Simulation summary

At the PBEsol level, a neutral As interstitial in Al4As3P [P-43m] (64-atom cell) shows a maximum change in position of a host atom of 0.826 Å. At the PBE level, a neutral O interstitial in Al$_{2}$Mo [P4/mmm] (36-atom cell) shows a maximum change in position of a host atom of 0.208 Å. At the PBE+D3(BJ) level, a neutral C interstitial in nevskite (BiSe) (36-atom cell) shows a maximum change in position of a host atom of 0.699 Å. At the PBEsol level, a neutral C interstitial in Ga$_{2}$Li$_{3}$ [R$\bar{3}$m] (35-atom cell) shows a maximum change in position of a host atom of 0.468 Å. According to PBEsol, a neutral O interstitial in Tl$_{3}$Br$_{2}$I [P$\bar{6}$m2] (24-atom cell) has a maximum change in position of a host atom of 0.909 Å. At the PBEsol level, a neutral N interstitial in ordered W$_{0.5}$Mo$_{0.5}$Ru$_{3}$ [P$\bar{6}$m2] (24-atom cell) shows a maximum change in position of a host atom of 0.130 Å. According to PBE, a neutral native Ba interstitial in SnZrBa$_{2}$O$_{6}$ [I4/m] (30-atom cell) has a maximum change in position of a host atom of 0.641 Å. At the rev-vdW-DF2 level, a neutral native Se interstitial in MoWSeTe$_{3}$ [P3m1] (24-atom cell) shows a maximum change in position of a host atom of 0.363 Å. At the PBE level, a neutral native Li interstitial in NbTaAgLiO$_{6}$ [C2] (30-atom cell) shows a maximum change in position of a host atom of 0.175 Å. According to PBE, a neutral H interstitial in Al6P5N [P31m] (36-atom cell) has a maximum change in position of a host atom of 0.179 Å. At the PBEsol level, a neutral native Si interstitial in GeSi$_{5}$ [Imm2] (30-atom cell) shows a maximum change in position of a host atom of 0.172 Å. According to PBEsol, a neutral missing N atom (site 1 of 8) in ZrHf$_{2}$Si$_{3}$N$_{8}$ [P1] (28-atom cell) has a maximum change in position of a host atom of 0.305 Å. According to r2SCAN, a neutral native Al interstitial in AlIn$_{2}$Sb$_{3}$ [P3m1] (24-atom cell) has a maximum change in position of a host atom of 0.250 Å. At the PBE level, a neutral Cu interstitial in Bi2O2Se [I4/mmm] (25-atom cell) shows a maximum change in position of a host atom of 0.313 Å. According to PBE, a neutral native P interstitial in wurtzite BP (36-atom cell) has a maximum change in position of a host atom of 1.106 Å. According to PBE, a neutral Li interstitial in AlB7N8 [Cm] (48-atom cell) has a maximum change in position of a host atom of 0.173 Å.